At the optB86b-vdW on r²SCAN geometries level, Co$_\text{N}$ in V$_2$N (P$\bar{3}$1m, trigonal) (most stable of the symmetry-inequivalent sites) (remark: not checked against measurements) shows an E$_{sol}$(Co) vs. bulk Co and N$_2$ of 5.40 eV.
At the DFT (r2SCAN) level, one O atom captured by the Al monovacancy in Mo$_3$Al (Pm$\bar{3}$n, cubic) (O neighboring 4 Mo, incl. Al vacancy formation, μ_O from O$_2$(g), μ_Al from pure Al) (remark: not checked against measurements) shows a solution energy without ZPE correction of 2.03 eV and a ZPE-corrected solution energy of 2.06 eV.
According to DFT (r2SCAN), Au$_\text{i}$ in TiSi$_2$ (Fddd, orthorhombic) (remark: not checked against measurements) has a heat of solution of Au from bulk gold of 3.21 eV.
At the r²SCAN+rVV10 level, one N2 molecule in low-density amorphous form of SiO$_2$ (most stable location in one simulation box, center-to-nearest-atom distance in undisturbed glass: 3.28 Å, shortest contact: N···O 3.17 Å) (remark: not checked against measurements; the glass is a bond-switching model) shows an E(host + dissolved gas) − E(host) − E(free gas) of -0.24 eV and a zero-point energy (ZPE) contribution to the energy of solution of 0.02 eV.
According to DFT (r2SCAN), an added Ta atom in a-W$_4$N (geometry-optimized from the largest cavities, site average) (remark: not checked against measurements; a learned potential made the glass) has a formation energy with μ_Ta = E(bulk Ta) of 0.31 eV.
According to RPBE on rescaled r²SCAN geometries, one P atom captured by the Ru monovacancy in RuAl (Pm$\bar{3}$m, cubic) (P coordination: 7 Ru + 4 Al, one Al shifted from Al site to Ru site, includes vacancy creation, reference states: gaseous P2 for P, pure element for removed Ru) (remark: not checked against measurements) has a solution energy without ZPE correction of -0.69 eV and a dissolution energy with r2SCAN zero-point correction of -0.66 eV.
According to PBE0-D3(BJ) on r²SCAN+rVV10 geometries, one He atom in amorphous HfSiO4 (at one cell's lowest site, centred 3.04 Å from the nearest atom of the undisturbed glass, closest contact He to O 3.04 Å) (remark: not checked against measurements; a learned potential made the glass) has an E(host + dissolved gas) − E(host) − E(free gas) of -0.06 eV.
According to optB86b-vdW on r²SCAN geometries, Mn$_\text{W}$ in WN (Pm$\bar{3}$m, cubic) (remark: not checked against measurements) has a solution energy of Mn relative to bulk Mn and bulk W of 0.88 eV.
At the rev-vdW-DF2 on r²SCAN+rVV10 geometries level, one H2O molecule in amorphous-phase La$_2$O$_3$ (most stable location in one simulation box, center-to-nearest-atom distance in undisturbed glass: 2.51 Å, shortest contact: H···O 1.54 Å) (remark: not checked against measurements; a learned potential made the glass; for the intact gas, which may also react with the glass) shows an E(host + dissolved gas) − E(host) − E(free gas) of -0.83 eV.
At the PBE0-D3(BJ) on r²SCAN+rVV10 geometries level, one CO2 molecule in hydrogenated amorphous carbon (a-C:H, 36 at.% H, C$_{96}$H$_{54}$ cell) (most stable location in one simulation box, center-to-nearest-atom distance in undisturbed glass: 2.05 Å, shortest contact: O···H 2.27 Å) (remark: not checked against measurements; the glass is a bond-switching model; for the intact gas, which may also react with the glass) shows an E(host + dissolved gas) − E(host) − E(free gas) of 0.23 eV.
At the DFT (r2SCAN) level, one Cl atom captured by the N monovacancy in TaN (P$\bar{6}$2m, hexagonal) (Cl with 5 Ta and 4 N neighbors, incl. vacancy formation, μ_Cl from HCl with H$_2$ released, μ_N from pure N) (remark: not checked against measurements) shows a solution energy without ZPE correction of 7.73 eV and a ZPE-corrected solution energy of 7.76 eV.
At the DFT (r2SCAN) level, an added Co atom in a-Si$_2$N$_2$O (q = +2, E$_F$ = E$_g$/2 above the VBM, average of the lowest-energy sites of all cells) (remark: not checked against measurements; a learned potential made the glass; the guest binds to a flaw of the glass in some cells; the glass settled further in some cells) shows a formation energy with μ_Co = E(bulk Co) of 3.50 eV and an E$_{sol}$ vs. isolated Co atom of -1.13 eV.